Formula	Symmetry	Functional	V/N [Å³ per atom]
Cd11Hg12O24V	C2/m	r2SCANh	16.0